reaction Cu(hfac)(vtms)(g) + 2 Al(C2H5)3(g) → CuAl2(s) + vtms(g) + 3/5 CHCCHCCF2(g) + 6 C2H4(g) + 2 CO(g) + 1/2 H2(g) + 24/5 HF(g), hfac: hexafluoroacetylacetonate, vtms: vinyltrimethylsilane, SiC5H12 by ωB97M-V with measured sublimation enthalpies and rev-vdW-DF2's formation energy of the solid (remark: this method missed its lab check) → reaction enthalpy at 298 K 6.20 eV
SiMe3Cl adsorbed on Pt(111), with a quarter layer of O in fcc hollows (2×2), adsorbed as the whole molecule, 0.94 per square nanometre by rev-vdW-DF2 (remark: at best metastable, as a reacted form is lower in r2SCAN+rVV10) → shortest bond from adsorbate Cl to surface Pt 2.67 Å
non-crystalline In–Ga–Zn oxide with [In]:[Ga]:[Zn] = 5:1:6, O atom (bonded to 2 In and 2 Zn; 3.61 Å from the defect) at an O vacancy (charge 0; the missing O was bonded to 2 In and 2 Zn; nearest metals In at 1.7 Å, Zn at 1.7 Å, In at 2.4 Å, Zn at 2.7 Å and Zn at 3.1 Å) by HSE06 on r2SCAN geometries (remark: such values missed their lab check; a learned potential made the glass) → quadrupole coupling C_Q of ¹⁷O 1.96 MHz
cerium-doped o-HfO2 (Pbcn), dopant content 12.5% of cation sites, +2% biaxial strain relative to the polar phase's (111) plane, lowest-energy orientation for this phase, one Hf28Ce4O64 SQS cell by r2SCAN+rVV10 → mean Bader charge of Ce 2.43 e, mean Bader charge of Hf 2.74 e, mean Bader charge of O -1.35 e
non-crystalline In–Ga–Zn oxide with [In]:[Ga]:[Zn] = 10:1:1, In atom (bonded to 5 O; to 6 O without the defect; 2.83 Å from the defect) at an O vacancy holding one H (charge +1; as H on metal; the missing O was bonded to 3 In and 1 Ga; nearest metals Ga at 1.9 Å, In at 2.3 Å, In at 2.5 Å, In at 2.8 Å and In at 3.5 Å) by r²SCAN (remark: not checked against measurements; a learned potential made the glass; without the cell's charged background, about 0.2 eV higher per unit of positive charge; with the core hole its sign may differ) → initial-state In 1s binding-energy shift (relative to its element's mean in the defect-free film) 0.19 eV, initial-state In 1s binding-energy shift (relative to the same atom without the defect) 0.27 eV
indium monoarsenide (F-43m, #216), copper interstitial at a coherent twin boundary (CTB) lying on (111), rotation twin, q = +1 by r²SCAN (remark: not checked against measurements) → segregation energy (on the lowest site in the fault, negative if bound, from the side of the polar fault on which the guest's energy is lower) -0.021 eV
subsurface sulfur occupying an interstitial position in Si-terminated IrSi(011), axes b < a < c, 1.3 S atoms/nm², most stable site 2.15 to 4.3 Å deep by rev-vdW-DF2 (remark: a whole plane shifted sideways, so it may depend on the slab's size) → vibrational frequency of S in the fixed host (lowest of three modes) 376 cm⁻¹, vibrational frequency of S in the fixed host (middle of three modes) 422 cm⁻¹, vibrational frequency of S in the fixed host (highest of three modes) 440 cm⁻¹
amorphous In-Ga-Zn oxide (In:Ga:Zn = 3:2:1), O atom (neighbours Ga at 1.86 Å (which has 4 O), Ga at 1.94 Å (5 O), Zn at 2.05 Å (5 O), In at 2.36 Å (6 O); 2.26 Å from the defect) at an O vacancy (charge +2; the missing O was bonded to 1 In, 2 Ga and 1 Zn; nearest metals In at 2.3 Å, Ga at 2.3 Å, Ga at 2.4 Å, Zn at 2.9 Å and Ga at 3.0 Å), 1 eV broadening, energy scale calibrated to ZnO's measured peak by r2SCAN with a full core hole (remark: such values missed their lab check; a learned potential made the glass) → onset of the O K-edge absorption (where the cross-section reaches 0.25 Mb) 532.35 eV, centroid of the O K-edge absorption (over 528 to 548 eV) 538.82 eV, peak energy of the O K-edge absorption (1st of 3 peaks) 535.0 eV, peak energy of the O K-edge absorption (2nd of 3 peaks) 537.7 eV, peak energy of the O K-edge absorption (3rd of 3 peaks) 539.8 eV
rhenium (P63/mmc, #194), vacancy-mediated migration of Ca, substitutional on the Re site, paired with V_Re by PBEsol on r2SCAN geometries (remark: the same calculation in r2SCAN missed its lab check on differences between solutes; may not be converged with the cell's size) → activation energy of diffusion with equilibrium vacancies 4.34 eV, activation energy of diffusion at a fixed vacancy concentration 0.84 eV
monoclinic HfO2 (P21/c), Sc on Hf's site next to Si on Hf's site, charge -2, C1 symmetry, local vibrational mode: the 2nd highest of 2, mainly a stretch of O-Si by r²SCAN (remark: may lie within the host's longitudinal optical band) → share of the mode's kinetic energy (on an O 1.67 Å from the defect's Si) 0.61, share of the mode's kinetic energy (on the defect's Si) 0.19, share of the mode's kinetic energy (on an O 1.68 Å from the defect's Si) 0.02
interstitial C near the interface of SiO2 on 4H-SiC(1-100), 1.1 Å into the amorphous SiO2 from interface 1, bonded to 1 C + 1 O at charge +2, bonded to 1 O at charge -2 by HSE06 (remark: one site in one model; includes a wider rearrangement of the stack; its rebonding leaves an atom further out short of a bond; this method missed its lab check) → vertical level above valence band of 4H-SiC (charge 0 to -1) 3.69 eV, relaxation energy after the vertical transition (charge 0 to -1) 0.92 eV, vertical level above valence band of 4H-SiC (charge -1 to 0) 1.26 eV, relaxation energy after the vertical transition (charge -1 to 0) 1.52 eV, mass-weighted displacement ΔQ between the charge states (0/-1) 2.0 amu^½ Å
clean Ge(100) surface with the p(2×2) buckled-dimer reconstruction, recoil ejection of Ge from the surface, initial kinetic energy 11.08 eV on the highest Ge atom (Ge-Ge bonds to the surface: 3), velocity 50° from the outward normal at a random open azimuth, 1.28 nm² cell, 0 K, one trajectory by r2SCAN molecular dynamics → force pulling the Ge back (at 158.71 fs) 0.82 eV/Å, force pulling the Ge back (at 201.64 fs) 0.44 eV/Å
a-InGaO (In:Ga = 1:5), Ga atom (bonded to 5 O at 1.90 to 1.98 Å), sample 7, generated by quenching, no defect introduced by r2SCAN with semicore states (remark: such values missed their lab check; a learned potential made the glass) → quadrupole coupling C_Q of ⁷¹Ga 15.0 MHz
a-GaZnO (Ga:Zn = 1:2), O atom (neighbours Ga at 1.91 Å (which has 4 O), Zn at 2.01 Å (3 O), Zn at 2.01 Å (4 O), Zn at 2.01 Å (4 O); 2.94 Å from the defect) at an O vacancy holding one H (charge +1; as H on metal; the missing O was bonded to 1 Ga and 3 Zn; nearest metals Zn at 1.7 Å, Zn at 2.3 Å, Zn at 2.5 Å, Zn at 2.6 Å and Ga at 3.3 Å) by r²SCAN (remark: not checked against measurements; a learned potential made the glass; includes a lasting rearrangement of the glass; without the cell's charged background, about 0.2 eV higher per unit of positive charge; with the core hole its sign may differ) → initial-state O 1s binding-energy shift (relative to its element's mean in the defect-free film) 0.41 eV, initial-state O 1s binding-energy shift (relative to the same atom without the defect) 1.07 eV
an extra Zr atom in amorphous W64B20N16, relaxed from the largest voids, mean over sites by RPBE on r2SCAN geometries (remark: not checked against measurements; a learned potential made the glass) → solution energy (against bulk Zr) -0.27 eV
O vacancy with added N near the amorphous SiO2/amorphous InGaZnO4 interface, depth in a-InGaZnO4 = 6.3 Å, relative to interface 2 by HSE06 (remark: one site in one model; its depth differs with its charge) → net spin moment (charge state +4) 1 μB, length of the N atom's shortest bond, to O (charge state +4) 1.283 Å, intrinsic atomic orbital (IAO) charge of the N atom (charge state +4) -0.03 e, largest Hirshfeld spin of one atom, on N (charge state +4) 0.49 μB
2H-aluminium nitride, V_Al–S_N pair, spin-polarized, total moment 2 μB at charge state 0 and 1 μB at charge state -1, not the lowest-energy structure but a metastable one at charge state -1 by DD-r2SCAN + one-dimensional multiphonon theory with HSE06 coupling (remark: from an extrapolated curve; other routes probably dominate; such values missed their lab check badly, and real capture can be far faster) → direct multiphonon capture cross-section at 300 K (hole capture at charge -1) 5.6e-21 cm²
O vacancy near the interface of Al-doped HfO2/SiO2 on Si(001), 0.8 Å into the amorphous SiO2 from interface 2, the first interface of SiO2 with HfO2, total charge 0, reaction: Si-Si + H2 → Si-H + H-Si by HSE06 (remark: one path at one site in one model; an end point may not be fully relaxed; may include a change elsewhere in the stack; the path dips below its end; not checked against measurements) → reaction energy (final less initial state) -0.18 eV
low quartz (silicon(IV) oxide), B_i, spin-polarized, total moment 0 μB at charge state +1 and 1 μB at charge state 0, not the lowest-energy structure but a metastable one at charge state 0 by HSE06 + one-dimensional multiphonon theory (remark: one charge is never the lowest (negative U); from an extrapolated curve; near or past the s-wave limit, so it only shows fast capture; such values missed their lab check badly, and real capture can be far faster) → direct multiphonon capture cross-section at 300 K (electron capture at charge +1) 1.4e-13 cm², direct multiphonon capture cross-section at 150 K (electron capture at charge +1) 2.5e-13 cm², direct multiphonon capture cross-section at 450 K (electron capture at charge +1) 9.3e-14 cm², direct multiphonon capture coefficient at 300 K (electron capture at charge +1) 2.3e-06 cm³/s, activation energy of the capture cross-section near 300 K (electron capture at charge +1) -0.02 eV
hafnium diboride (P6/mmm, #191), Pt_Hf by PBEsol on r2SCAN geometries (remark: not checked against measurements; may not be converged with the cell's size) → solution energy (against bulk Pt and bulk Hf) 5.76 eV
Y2O3(111) (bixbyite, clean surface), surface Y atom (bonded to 5 O, and to C of the adsorbate; 0.9 Å below the adsorbate-free surface's top heavy atom) beside reacted SiMe3Cl (split into C3H9Si (on O and Y) and Cl (on Y)), surface coverage 0.52 nm⁻² by r2SCAN ΔSCF on r2SCAN+rVV10 geometries (remark: its lab check passed, but had no case like this; other products may be lower; less sure for a transition metal in a compound) → core-level Y 3d5/2 binding-energy shift (relative to the substrate's own line) 0.40 eV, initial-state part of the Y 3d5/2 shift (relative to the substrate's own line) 0.33 eV, final-state (screening) part of the Y 3d5/2 shift (relative to the substrate's own line) 0.07 eV
BaTiO3 (perovskite, 8 f.u.) with 1 Ga-for-Ti and 1 Ta-for-Ti substitutions, lowest-energy configuration found, zero stress, space group Cm, pseudocubic axes with a ≤ b ≤ c by PBEsol (remark: the same calculation in r2SCAN+rVV10 missed its lab check; the cell is polar, so this may be a frozen ferroelectric's response) → soft-mode frequency along a 137 cm-1, soft-mode frequency along b 137 cm-1, soft-mode frequency along c 167 cm-1, soft-mode share of the ionic permittivity along a 0.22, soft-mode share of the ionic permittivity along b 0.22, soft-mode share of the ionic permittivity along c 0.16
clean GaAs(110) slab, B atom (bonded to 3 F, and to As of the surface) of intact adsorbed BF3, surface coverage 0.74 nm⁻² by r2SCAN+rVV10 → shortest bond length B-F 1.34 Å, longest bond length B-F 1.38 Å, bond length B-As (to the surface) 2.32 Å, height above the adsorbate-free surface's top heavy atom 1.3 Å
reaction Al(Me-amd)(C2H5)* → Al(Me-amd)* + C2H5* on Al/Cu-terminated η2-CuAl(001) (axes b < c < a), Me-amd: N,N'-dimethylacetamidinate by r2SCAN+rVV10//rev-vdW-DF2 (remark: the same calculation in rev-vdW-DF2 missed its lab check; a much lower path may exist) → activation barrier from the adsorbed reactant 1.69 eV
MgZn7Se8 (F-43m, #216), Co_Mg, ordered alloy by r2SCAN with HSE06 band edges (remark: this method missed its lab check on levels) → zero phonon line (hole capture at charge -1) 2.35 eV, relaxation energy (hole capture at charge -1) 0.19 eV, mean phonon energy (hole capture at charge -1) 21 meV, lower bound on the Huang Rhys factor (hole capture at charge -1) 8.7, classical barrier to nonradiative capture (hole capture at charge -1) 6.24 eV, emission width at 300 K (hole capture at charge -1) 0.24 eV
the reaction Ti(C6H6)2* → Ti(cyclo[CCHCHCHCHCH])(C6H6)* + H* on Si-terminated C54-TiSi2(111) precovered with 8.8 Cl per nm², 1.82 nm² cell by r2SCAN+rVV10//rev-vdW-DF2 (remark: the same calculation in rev-vdW-DF2 missed its lab check on clean surfaces' barriers; the layer has a lower arrangement that the search missed; the barrier may be far too high, as the path may not begin at the reactant's lowest pose; the surface itself rearranges; the layer rearranges into a higher form than its reference, and a lower one may exist; may include a further rebuilding of the surface; any barrier to entering the layer is left out; only an estimate, as no saddle converged) → energy of the transition state relative to the gas-phase reactant -0.54 eV
beta-gallium sesquioxide, Mg_Ga–C_O pair, charge +2, spin 1/2, on the O site with 3 Ga at a mean 1.91 Å and the Ga site with 6 O at a mean 2.00 Å, about C1 symmetry, nucleus: C with 2 O at 1.37 to 1.40 Å and 1 Ga at 2.01 Å, part of the defect and with the most spin by r2SCAN on HSE06 geometries → net spin on the atom (in its Voronoi cell) 0.656 electrons
Ti(CH3)Cl3 + SiF2 → Ti(SiF2CH3)Cl3 (insertion, gas phase) by transition-state theory with Eckart tunneling on PW6B95-D3(BJ)//ωB97X-D3(BJ) (remark: the same calculation in ωB97M-V missed its lab check on rates; may be far slower at low pressure) → log10 of the rate constant in cm³ molecule⁻¹ s⁻¹ (100 °C, high-pressure limit) -14.9, log10 of the rate constant in cm³ molecule⁻¹ s⁻¹ (200 °C, high-pressure limit) -14.8, log10 of the rate constant in cm³ molecule⁻¹ s⁻¹ (300 °C, high-pressure limit) -14.7, log10 of the rate constant in cm³ molecule⁻¹ s⁻¹ (400 °C, high-pressure limit) -14.6
protolysis reaction In(CH3)3(g) + (CH3)2NNH2(g) → In(CH3N(CH3)NH)(CH3)2(g) + CH4(g) by ωB97M-V//ωB97X-D3(BJ) (remark: this method missed its lab check on activation energies) → activation enthalpy at 298 K (from separated reactants, singlet path) 60.9 kJ/mol
Si2H6(ad) → SiH3SiH2(ad) + H(ad) on Ni/Si-terminated NiSi(111) precovered with PF3 at 2.6 × 10¹⁴ cm⁻², simulation cell of 1.16 nm² in the surface plane by rev-vdW-DF2 (remark: this method missed its lab check on clean surfaces' barriers; the layer rearranges into a higher form than its reference, and a lower one may exist; any barrier to entering the layer is left out) → energy of the transition state relative to the gas-phase reactant 0.02 eV
amorphous In-Ga-Zn oxide (In:Ga:Zn = 3:1:2), In atom (neighbours O at 2.13, 2.20, 2.23 and 2.27 Å; H at 1.79 Å; nearest metal Ga at 2.97 Å; 1.79 Å from the defect) at an O vacancy with one H 2.7 Å away (charge 0; as H on metal; the missing O was bonded to 1 In, 1 Ga and 2 Zn; the metals nearest to the vacant site are Ga at 1.7 Å, In at 2.0 Å, Zn at 2.8 Å, Zn at 3.0 Å and Zn at 3.0 Å) by HSE06 on r2SCAN geometries (remark: a learned potential made the glass; it may ionize in a larger cell; this form is never the stable one in HSE06) → net s spin on the atom (in its PAW sphere) 0.020 electrons, net p spin on the atom (in its PAW sphere) 0.057 electrons, net d spin on the atom (in its PAW sphere) 0.015 electrons
non-crystalline In–Ga–Zn oxide with [In]:[Ga]:[Zn] = 1:4:1, metal with a share of the trapped electrons at interstitial H (charge -1; with two electrons trapped on metals) by HSE06 ΔSCF on r2SCAN geometries (remark: not checked against measurements; a learned potential made the glass; some sites may ionize in a larger cell; most sites include a lasting rearrangement of the glass; most sites are probably less stable than at charge +1) → scatter (1σ) of the core-level Ga 2p binding-energy shift (over 17 sites where that is Ga) 0.35 eV